According to PBE, GeO4Ti in Cmmm, orthorhombic (remark: doubtful) has an ε(0) of 149.0.

According to PBE, orthorhombic PtSi ((001) in-plane biaxial strain of +2.4%, no out-of-plane cell relaxation) has a mean NN distance of 2.452 Å, a d_min(Si–first shell) of 2.452 Å and a d_max from Si to its first coordination shell of 2.970 Å.

Experiment gives CSi (P3m1) a = 3.08, c = 25.18 Å (10H). Experiment gives CSi (α (hexagonal), P63mc) a density of 3.21 g/cm³. According to PBEsol, 10H-CSi in P3m1, trigonal has a cell length a of 3.080 Å, a c-axis length of 25.20 Å, a ρ of 3.216 g/cm^3, a mean NN distance of 1.886 Å and a shortest Si–X distance (X any atom) of 1.885 Å.

According to PBE, the Mn-Fe-Pd compound MnFe2Pd9 in P4/mmm, tetragonal has a ρ of 10.49 g/cm^3, a mean NN distance of 2.737 Å, a cell length a of 3.900 Å, a c-axis length of 11.70 Å and an average distance from the Pd site to its 12 nearest neighbors of 2.758 Å.

According to PBEsol, C3Si in Imm2, orthorhombic (uniaxial strain ∥ [100]: +3%) has a hole effective mass (harmonic mean over directions) of 0.526 mₑ, an E_strain of 13.25 meV atom⁻¹ and a σ (uniaxial, tension positive) of 17.25 GPa.

According to PBEsol, the Co-Fe-Al compound Co2FeAl in Cmmm, orthorhombic (ordering with Cmmm symmetry, 50% of pairs unlike) (remark: doubtful) has a density of states within about 0.4 eV of the Fermi energy of 0.484 states/eV per atom.

According to PBE, hcp Mo has a density of states within about 0.2 eV of the Fermi energy of 1.350 states/eV per atom, a mean Fermi speed of 4.991 10⁵ m/s and an energy relative to fcc of 13.94 meV atom⁻¹.

According to PBEsol, the Fe-Co-Pt-Ni compound FeCoPt3Ni3 in P-4m2, tetragonal has a calculated VBM–CBM gap of 0.00 eV.